{"compound": "Ge2Pd6Si", "space_group": "P-62m", "system": "under biaxial strain of +3.6% in the (0001) plane", "method": "WC", "density of electronic states g(E) within roughly 0.2 eV on either side of the Fermi level [states/eV per atom]": 0.267}
{"compound": "spinel iron thiochromite", "space_group": "Fd-3m", "system": "under 8 GPa", "method": "r²SCAN", "net spin moment [μB per atom]": 0.29, "experiment": "FeCr2S4 (spinel, Fd-3m) at ambient pressure: saturation moment per atom 0.227 μB"}
{"compound": "ordered SnS0.75Se1.25", "space_group": "Cm", "system": "ordering with Cm symmetry, 50% of pairs unlike", "method": "LDA", "remark": "doubtful: it includes the strain energy of another functional's geometry", "ΔHf [eV per atom]": -0.41}
{"compound": "BiSbTe4", "space_group": "C2/m", "method": "PBE", "density of electronic states g(E) within roughly 0.2 eV on either side of the Fermi level [states/eV per atom]": 0.551}
{"compound": "C2Ge2HfSi3", "space_group": "P3m1", "method": "rev-vdW-DF2", "cell volume per atom [Å³/atom]": 15.5}
{"compound": "Hf2O6PbSr", "space_group": "P4/mmm", "method": "LDA", "remark": "doubtful: it includes the strain energy of another functional's geometry", "ΔHf [eV per atom]": -3.41}
{"compound": "Ga5AlP6", "space_group": "R3", "method": "PBE", "ΔHf [eV per atom]": -0.46}
{"compound": "KLaO6Ti2", "space_group": "P4/mmm", "system": "under biaxial strain of -1.6% in the (001) plane", "method": "PBE", "theoretical bandgap energy [eV]": 1.91}